First-principles data

[r2SCAN meta-GGA] Ag1 O8 S2 Sc1 (C2/m): bulk modulus = 21.2 GPa
[r2SCAN+rVV10] Na4BeBr6 (Cc): 4p orbital population per Br atom (occupied states) = 5.6, occupied Br 4p band center relative to the valence band maximum = -1.02 eV
[r2SCAN+rVV10] Ba1 Cu1 La1 Te3 (Pnma): G-modulus = 19.4 GPa, tensile modulus = 49.6 GPa, transverse contraction ratio = 0.28, mass density = 6.03 g/cm³, bulk modulus = 36.6 GPa, A_U = 0.83
[r2SCAN meta-GGA] Mn1 S6 Ti3 (P-31c): absolute value of eQV_zz/h at the sulfur nucleus = 3.94 MHz, highest zero-field quadrupole resonance frequency of the S nuclei = 2.00 MHz
[r2SCAN+U+rVV10 shifted to the HSE06 gap] Cl6 Cr1 Sr1 Tl1 (P-31c): static index of refraction (electronic only) = 1.84, optical dielectric constant = 3.39, n(589 nm) = 1.90, static electronic birefringence = 0.017, optical anisotropy Δn (589 nm) = 0.015, Abbe number = 17
[r2SCAN+U] Cu1 Mn2 O8 P2 (P-1): mean Cu spin magnetic moment including the spin polarization it induces = 1 Bohr magnetons, mean Mn spin magnetic moment including the spin polarization it induces = 5 Bohr magnetons
[r2SCAN+U] NpCm2O6 (P-3m1): on-site magnetic moment m_Np = 1.82 Bohr magnetons, local magnetic moment on Cm = 6.17 Bohr magnetons
[r2SCAN meta-GGA] O8 P2 Pb1 Th1 (P-1): 6s orbital population per Pb atom (occupied states) = 1.9, occupied Pb 6s band center relative to the valence band maximum = -4.42 eV, 6p orbital population per Pb atom (occupied states) = 0.8, occupied Pb 6p band center relative to the valence band maximum = -3.76 eV, 6d orbital population per Th atom (occupied states) = 1.3, occupied Th 6d band center relative to the valence band maximum = -4.18 eV
[r2SCAN meta-GGA] Rh3 Y2 Zn1 (P6_3/mmc): zz component of the Y electric-field-gradient tensor in its principal axis system = 0.68 ×10²¹ V/m², η of the EFG at Y = 0.00, zz component of the Rh electric-field-gradient tensor in its principal axis system = -7.96 ×10²¹ V/m², η of the EFG at Rh = 0.26, zz component of the Zn electric-field-gradient tensor in its principal axis system = -5.04 ×10²¹ V/m², η of the EFG at Zn = 0.00
[r2SCAN meta-GGA] Rh1 Sn1 Sr1 (C2/m): second-order elastic constant C44 = 21.3 GPa, second-order elastic constant C55 = 23.8 GPa, second-order elastic constant C66 = 37.4 GPa, second-order elastic constant C15 = 5.7 GPa, second-order elastic constant C25 = 13.1 GPa, second-order elastic constant C35 = -7.0 GPa
[r2SCAN meta-GGA] Ba2Pd4Ge3As (P-4m2): G-modulus = 28.1 GPa, tensile modulus = 75.3 GPa, transverse contraction ratio = 0.34, mass density = 7.78 g/cm³, bulk modulus = 78.4 GPa, A_U = 0.78
[r2SCAN+rVV10] O4 Ru1 (C2/c): zz component of the Ru electric-field-gradient tensor in its principal axis system = -0.25 ×10²¹ V/m², η of the EFG at Ru = 0.67, absolute value of eQV_zz/h at the ruthenium nucleus = 2.81 MHz, highest zero-field quadrupole resonance frequency of the Ru nuclei = 0.786 MHz
[r2SCAN+U] GaAlV2O6 (R3): electron density-of-states effective mass = 3.6 m0, conduction band effective density of states N_c at 300 K = 1.7e+20 cm^-3, separation between the lowest conduction band and the next one of the same spin = 0.10 eV, energy of the opposite-spin conduction band minimum above the CBM = 1.19 eV, effective mass of a hole (m*_h) = 7.0 m0, hole density-of-states effective mass = 6.3 m0
[r2SCAN meta-GGA] Mg1 Nb1 Sc2 (Cmmm): average Bader charge of Sc = 1.04 e, average Bader charge of Mg = -0.50 e, average Bader charge of Nb = -1.58 e
[r2SCAN+rVV10] C8H14O12Zn (P-1): energy spacing of the two uppermost valence bands = 0.15 eV
[r2SCAN meta-GGA] Zr2(AsO4)2(SO4) (Cc): zz component of the S electric-field-gradient tensor in its principal axis system = -0.96 ×10²¹ V/m², η of the EFG at S = 0.97, absolute value of eQV_zz/h at the sulfur nucleus = 1.62 MHz, highest zero-field quadrupole resonance frequency of the S nuclei = 0.927 MHz